crystal	symmetry	method	mean distance from Ba to its 11 nearest neighbours [Å]
monoclinic Ba2CaMgCd2Sb2As2	Cm, #8	DFT-HSE06	3.707